DFT results

r2SCAN+rVV10 with HSE06 band edges run on P-4m2 InGaAs2(001) [zincblende (100)] on I-42d CdSnAs2(100), fit 4 (remark: not checked against measurements) finished: valence band offset (InGaAs₂ relative to CdSnAs₂) = -0.02 eV, conduction band offset (InGaAs₂ relative to CdSnAs₂) = 0.35 eV
r2SCAN+rVV10 with HSE06 band edges run on TiO₂(110) (P4₂/mnm) on top of CdTe(110) finished: valence band offset (TiO₂ relative to CdTe) = -2.48 eV, conduction band offset (TiO₂ relative to CdTe) = -0.40 eV; vs expt.: the interface of TiO2 with CdTe: conduction band offset = 0.7 eV (CdTe's edge is the higher, from measured band energies plus literature band gaps, XPS and UPS)
r2SCAN+rVV10 run on CuGaSe₂(110) on top of AlP(110) finished: valence band offset (CuGaSe₂ relative to AlP) = 0.91 eV
r2SCAN+rVV10 with HSE06 band edges run on PbSe(100) on top of tetragonal GeO₂(100) finished: valence band offset (PbSe relative to GeO₂) = 4.10 eV
r2SCAN+rVV10 with HSE06 band edges run on GaAs(100) on top of LaYO₃(100) finished: valence band offset (GaAs relative to LaYO₃) = 3.05 eV, conduction band offset (GaAs relative to LaYO₃) = -2.00 eV
r2SCAN+rVV10 with dielectric-dependent hybrid r2SCAN band edges run on P-4m2 InGaAs2(112) [zincblende (110)] on P-4m2 AlInP2(112) [zincblende (110)] (remark: not checked against measurements) finished: valence band offset (InGaAs₂ relative to AlInP₂) = 0.82 eV, conduction band offset (InGaAs₂ relative to AlInP₂) = -0.96 eV
r2SCAN+rVV10 with HSE06 band edges run on CaO(100) on top of CdGeAs₂(110) finished: valence band offset (CaO relative to CdGeAs₂) = -1.82 eV, conduction band offset (CaO relative to CdGeAs₂) = 3.04 eV
r2SCAN+rVV10 with HSE06 band edges run on KErS₂(10-14) on top of Ca₅P₃O₁₂F(10-11) (remark: 4f levels left out) finished: valence band offset (KErS₂ relative to Ca₅P₃O₁₂F) = 2.94 eV, conduction band offset (KErS₂ relative to Ca₅P₃O₁₂F) = -1.41 eV
r2SCAN+rVV10 with HSE06 band edges run on P63mc ZnO(11-20) on Cmcm InVO4(011) finished: valence band offset (ZnO relative to InVO₄) = 1.13 eV, conduction band offset (ZnO relative to InVO₄) = -1.00 eV
hybrid DFT (HSE06) run on P-4m2 InGaSb2(112) [zincblende (110)] on P-4m2 CdZnTe2(112) [zincblende (110)], fit 2 (remark: not checked against measurements) finished: valence band offset (InGaSb₂ relative to CdZnTe₂) = 0.79 eV, conduction band offset (InGaSb₂ relative to CdZnTe₂) = -0.63 eV
r2SCAN+rVV10 with HSE06 band edges run on InS(100) on top of TmOI(001) (remark: 4f levels left out) finished: valence band offset (InS relative to TmOI) = -0.59 eV, conduction band offset (InS relative to TmOI) = -2.72 eV
r2SCAN+rVV10 with HSE06 band edges run on RbDyO₂(0001) on top of Ca₃AsN(110) (remark: 4f levels left out) finished: valence band offset (RbDyO₂ relative to Ca₃AsN) = -0.06 eV, conduction band offset (RbDyO₂ relative to Ca₃AsN) = 3.35 eV
r2SCAN+rVV10 with dielectric-dependent hybrid r2SCAN band edges run on CdSnAs₂(101) on top of ZnSnAs₂(101), lattice match 2 (remark: not checked against measurements) finished: valence band offset (CdSnAs₂ relative to ZnSnAs₂) = -0.01 eV, conduction band offset (CdSnAs₂ relative to ZnSnAs₂) = -0.45 eV
r2SCAN+rVV10 with HSE06 band edges run on TiO₂(101) (I4₁/amd) on top of c-BN(110) finished: valence band offset (TiO₂ relative to BN) = -1.82 eV, conduction band offset (TiO₂ relative to BN) = -4.01 eV
r2SCAN+rVV10 with HSE06 band edges run on Nb₂O₅(001) on top of hexagonal BN(0001) finished: valence band offset (Nb₂O₅ relative to BN) = -2.18 eV, conduction band offset (Nb₂O₅ relative to BN) = -3.59 eV
r2SCAN+rVV10 run on CuGaSe₂(110) on top of AlGaAs₂(100) [zincblende (110)] (remark: not checked against measurements) finished: valence band offset (CuGaSe₂ relative to AlGaAs₂) = 0.21 eV, conduction band offset (CuGaSe₂ relative to AlGaAs₂) = -0.59 eV
r2SCAN+rVV10 with HSE06 band edges run on Zr₃GeO₈(001) on top of SiO₂(001) (P4₁2₁2) finished: valence band offset (Zr₃GeO₈ relative to SiO₂) = 0.93 eV, conduction band offset (Zr₃GeO₈ relative to SiO₂) = -0.91 eV
r2SCAN+rVV10 with HSE06 band edges run on AgScO₂(0001) on top of rhombohedral MoS₂(0001) finished: valence band offset (AgScO₂ relative to MoS₂) = 0.53 eV, conduction band offset (AgScO₂ relative to MoS₂) = 2.65 eV
r2SCAN+rVV10 run on CuAlTe₂(110) on top of InGaAs₂(100) [zincblende (110)] (remark: not checked against measurements) finished: valence band offset (CuAlTe₂ relative to InGaAs₂) = 0.21 eV, conduction band offset (CuAlTe₂ relative to InGaAs₂) = 1.53 eV
r2SCAN+rVV10 with HSE06 band edges run on B₆O(01-12) on top of tetragonal ZrO₂(100) finished: valence band offset (B₆O relative to ZrO₂) = 2.68 eV, conduction band offset (B₆O relative to ZrO₂) = -0.21 eV
r2SCAN+rVV10 with HSE06 band edges run on KrF₂(112) on top of BaSnO₃(110) finished: valence band offset (KrF₂ relative to BaSnO₃) = -1.63 eV, conduction band offset (KrF₂ relative to BaSnO₃) = 0.43 eV
r2SCAN+rVV10 with HSE06 band edges run on AlF₃(01-12) on top of CdAs₂O₆(10-10) finished: valence band offset (AlF₃ relative to CdAs₂O₆) = -1.26 eV, conduction band offset (AlF₃ relative to CdAs₂O₆) = 5.26 eV
r2SCAN+rVV10 with HSE06 band edges run on ZnPdF₆(01-12) on top of ScTaO₄(010) finished: valence band offset (ZnPdF₆ relative to ScTaO₄) = -2.74 eV, conduction band offset (ZnPdF₆ relative to ScTaO₄) = -4.63 eV
r2SCAN+rVV10 with HSE06 band edges run on Dy₂O₃(110) on top of rhombohedral LaAlO₃(11-20) (remark: 4f levels left out) finished: valence band offset (Dy₂O₃ relative to LaAlO₃) = -0.11 eV, conduction band offset (Dy₂O₃ relative to LaAlO₃) = 0.13 eV
r2SCAN+rVV10 with HSE06 band edges run on I4/mcm Ba3TiS5(001) on Pm-3m RbMnF3(100) finished: valence band offset (Ba₃TiS₅ relative to RbMnF₃) = 2.72 eV, conduction band offset (Ba₃TiS₅ relative to RbMnF₃) = -0.56 eV
r2SCAN+rVV10 run on GaSb(100) on top of CuAlTe₂(001), lattice match 2 (remark: not checked against measurements) finished: valence band offset (GaSb relative to CuAlTe₂) = 0.11 eV, conduction band offset (GaSb relative to CuAlTe₂) = -1.16 eV
r2SCAN+rVV10 with HSE06 band edges run on HfSe₃(001) on top of CsH(100) finished: valence band offset (HfSe₃ relative to CsH) = -0.08 eV, conduction band offset (HfSe₃ relative to CsH) = -2.47 eV
r2SCAN+rVV10 with HSE06 band edges run on Si(100) on top of NaAlF₄(010) finished: valence band offset (Si relative to NaAlF₄) = 5.03 eV, conduction band offset (Si relative to NaAlF₄) = -3.15 eV
r2SCAN+rVV10 with HSE06 band edges run on SrBi₂O₄(100) on top of BeS(110) finished: valence band offset (SrBi₂O₄ relative to BeS) = -0.64 eV, conduction band offset (SrBi₂O₄ relative to BeS) = -1.18 eV
r2SCAN+rVV10 with HSE06 band edges run on R-3m Al4C3(0001) on P63/mmc GaSe(0001) finished: valence band offset (Al₄C₃ relative to GaSe) = 1.14 eV, conduction band offset (Al₄C₃ relative to GaSe) = 1.49 eV
r2SCAN+rVV10 with HSE06 band edges run on K₂SO₄(001) on top of GeSe(100) finished: valence band offset (K₂SO₄ relative to GeSe) = -2.00 eV, conduction band offset (K₂SO₄ relative to GeSe) = 4.25 eV
r2SCAN+rVV10 with HSE06 band edges run on La₃TaO₇(110) on top of YSF(0001) finished: valence band offset (La₃TaO₇ relative to YSF) = -0.93 eV, conduction band offset (La₃TaO₇ relative to YSF) = 0.46 eV